Ti replacing Al at the coincidence-site interface joining the (111) face of Al3Sc to the N-terminated (000-1) face of wurtzite AlN, most favorable segregation site, 1 solute per 1.16 nm², supercell with 4:13 surface cells, rotation angle 13.9°, in-plane strains in AlN of 3.2% and 3.2% by r2SCAN (remark: an idealized interface, with no sites tried inside the AlN) => r_min(Ti–Al) measured from the solute 2.59 Å, r_min(Ti–Sc) measured from the solute 2.87 Å, Bader charge of solute Ti 0.75 e, μ_Hirshfeld(Ti solute) 0.69 Bohr magnetons, Voronoi volume VV of solute Ti 17.2 Å³
Sc-site Ti at the commensurate Al3Sc(111)/TaN(0001) heterointerface, with TaN in the WC structure type and Ta-terminated, most favorable segregation site, 1 solute per 0.87 nm², supercell with 1:4 surface cells, rotation angle 0°, in-plane strains in TaN of -1.6% and -1.6% by r2SCAN (remark: an idealized interface, with no sites tried inside the TaN) => r_min(Ti–Al) measured from the solute 2.80 Å, r_min(Ti–Ta) measured from the solute 3.01 Å, μ_Hirshfeld(Ti solute) 0.00 Bohr magnetons, Voronoi volume VV of solute Ti 16.9 Å³